{"formula": "AlMnV2", "sg": "P4_2/mmc", "xc": "PBEsol", "reflectance R at λ = 589 nm [%]": 61.91, "optical constant n at 589 nm": 3.408, "extinction coefficient at 589 nm": 4.044, "optical constant n at 193 nm": 1.303, "extinction coefficient at 193 nm": 2.049}
{"formula": "Ag3LiNaKP2", "sg": "R3m", "xc": "HSE06", "remark": "doubtful", "reflectance R at λ = 589 nm [%]": 34.59, "extinction coefficient at 589 nm": 0.931}
{"formula": "Ga3Ag4MgSr2", "sg": "P-4m2", "xc": "MS0", "reflectance R at λ = 589 nm [%]": 71.35, "optical constant n at 589 nm": 1.402, "extinction coefficient at 589 nm": 3.715, "optical constant n at 193 nm": 0.933, "extinction coefficient at 193 nm": 1.600}
{"formula": "Sn2AlNi3", "sg": "P4/mmm", "case": "under an applied pressure of 2.5 GPa", "xc": "r²SCAN-L", "reflectance R at λ = 589 nm [%]": 54.30, "optical constant n at 589 nm": 2.603, "extinction coefficient at 589 nm": 3.131, "optical constant n at 193 nm": 1.191, "extinction coefficient at 193 nm": 2.646}
{"formula": "In2Hf3", "sg": "R-3m", "xc": "PBEsol", "reflectance R at λ = 589 nm [%]": 50.96, "optical constant n at 589 nm": 3.488, "extinction coefficient at 589 nm": 2.882, "optical constant n at 193 nm": 1.311, "extinction coefficient at 193 nm": 2.247}
{"formula": "alpha-Cr", "case": "+1% biaxial strain parallel to (001)", "xc": "PBEsol", "reflectance R at λ = 589 nm [%]": 62.18, "optical constant n at 589 nm": 4.387, "optical constant n at 193 nm": 1.219, "measured": "unstrained Cr (Im-3m): refractive index 3.1348 (at 633 nm)"}
{"formula": "Os2TaMg", "sg": "P4/mmm", "xc": "WC", "reflectance R at λ = 589 nm [%]": 52.15, "optical constant n at 589 nm": 4.733, "extinction coefficient at 589 nm": 2.587, "optical constant n at 193 nm": 1.456, "extinction coefficient at 193 nm": 2.860}
{"formula": "Pt5Cd", "sg": "Cmmm", "xc": "LDA", "reflectance R at λ = 589 nm [%]": 71.23, "optical constant n at 589 nm": 2.264, "extinction coefficient at 589 nm": 4.563, "optical constant n at 193 nm": 1.825, "extinction coefficient at 193 nm": 1.643}
{"formula": "GaCd2AgO4", "sg": "Fmm2", "xc": "r2SCAN", "reflectance R at λ = 589 nm [%]": 13.39, "optical constant n at 589 nm": 2.038, "extinction coefficient at 589 nm": 0.427, "optical constant n at 193 nm": 1.884, "extinction coefficient at 193 nm": 0.589}
{"formula": "GaPtSr", "sg": "P2_13", "xc": "r2SCAN", "reflectance R at λ = 589 nm [%]": 44.87, "optical constant n at 589 nm": 2.672, "extinction coefficient at 589 nm": 2.429, "optical constant n at 193 nm": 1.407, "extinction coefficient at 193 nm": 1.129}
{"formula": "ZnTa2", "sg": "Fmmm", "case": "-1% strain applied along the [010] axis", "xc": "PBEsol", "reflectance R at λ = 589 nm [%]": 54.53, "optical constant n at 589 nm": 3.012, "extinction coefficient at 589 nm": 3.225, "optical constant n at 193 nm": 1.597, "extinction coefficient at 193 nm": 2.580}
{"formula": "Sn2Pt3NiLa4", "sg": "Cm", "case": "+1% biaxial strain parallel to (010)", "xc": "PBEsol", "reflectance R at λ = 589 nm [%]": 52.28, "optical constant n at 589 nm": 3.017, "extinction coefficient at 589 nm": 3.026, "optical constant n at 193 nm": 1.150, "extinction coefficient at 193 nm": 2.139}
{"formula": "MoSnSe4", "sg": "Cm", "xc": "SCAN", "reflectance R at λ = 589 nm [%]": 41.77, "optical constant n at 589 nm": 2.807, "extinction coefficient at 589 nm": 2.189, "optical constant n at 193 nm": 1.269, "extinction coefficient at 193 nm": 2.399}
{"formula": "AgGaO2", "sg": "Pna21", "case": "+0.5% biaxial strain in the (100) plane", "xc": "PBEsol", "reflectance R at λ = 589 nm [%]": 15.78, "optical constant n at 589 nm": 2.236, "extinction coefficient at 589 nm": 0.385, "optical constant n at 193 nm": 1.900, "extinction coefficient at 193 nm": 0.746}
{"formula": "NbMnO3", "sg": "R-3c", "xc": "r2SCAN", "reflectance R at λ = 589 nm [%]": 12.33, "optical constant n at 589 nm": 1.799, "extinction coefficient at 589 nm": 0.611, "optical constant n at 193 nm": 2.174, "extinction coefficient at 193 nm": 1.102}
{"formula": "SnGaY", "sg": "P6/mmm", "case": "lattice fixed to that of PuGaSn", "xc": "PBEsol", "reflectance R at λ = 589 nm [%]": 64.20, "optical constant n at 589 nm": 3.327, "extinction coefficient at 589 nm": 4.295, "optical constant n at 193 nm": 0.521, "extinction coefficient at 193 nm": 2.393}
{"formula": "tetragonal MoSrO3", "xc": "r2SCAN", "reflectance R at λ = 589 nm [%]": 87.85, "optical constant n at 589 nm": 0.112, "extinction coefficient at 589 nm": 1.569, "optical constant n at 193 nm": 1.988, "extinction coefficient at 193 nm": 0.714}
{"formula": "Sn3Pd2RhY2La", "sg": "Amm2", "xc": "PBEsol", "reflectance R at λ = 589 nm [%]": 47.61, "optical constant n at 589 nm": 3.531, "extinction coefficient at 589 nm": 2.535, "optical constant n at 193 nm": 1.136, "extinction coefficient at 193 nm": 2.048}
{"formula": "Zn2YO6", "sg": "P-31m", "case": "lattice fixed to that of YMn2O6", "xc": "PBEsol", "reflectance R at λ = 589 nm [%]": 61.79, "optical constant n at 589 nm": 1.307, "extinction coefficient at 589 nm": 2.891, "optical constant n at 193 nm": 1.763, "extinction coefficient at 193 nm": 0.181}
{"formula": "Ru5Mo", "sg": "Cmmm", "xc": "r2SCAN", "reflectance R at λ = 589 nm [%]": 70.98, "optical constant n at 589 nm": 3.696, "optical constant n at 193 nm": 0.750}
{"formula": "V6GeSi", "sg": "Pm-3", "case": "at 6 GPa", "xc": "r²SCAN+rVV10", "reflectance R at λ = 589 nm [%]": 60.21, "optical constant n at 589 nm": 3.936, "extinction coefficient at 589 nm": 3.900, "optical constant n at 193 nm": 1.792, "extinction coefficient at 193 nm": 2.178}
{"formula": "TiGeO4", "sg": "I-4", "case": "lattice fixed to that of SiGeO4", "xc": "PBEsol", "remark": "doubtful: the pseudopotential, basis or grid may have caused an error", "reflectance R at λ = 589 nm [%]": 10.04, "optical constant n at 589 nm": 1.928}
{"formula": "GaIn5As3Sb3", "sg": "Pmm2", "case": "+0.75% biaxial strain parallel to (100)", "xc": "r2SCAN", "reflectance R at λ = 589 nm [%]": 39.30, "optical constant n at 589 nm": 3.933, "optical constant n at 193 nm": 0.939, "extinction coefficient at 193 nm": 2.224}
{"formula": "Bi3Cd4Rb", "sg": "P4/mmm", "xc": "PBEsol+D3(BJ)", "reflectance R at λ = 589 nm [%]": 53.90, "optical constant n at 589 nm": 4.065, "extinction coefficient at 589 nm": 3.101, "optical constant n at 193 nm": 0.546, "extinction coefficient at 193 nm": 1.782}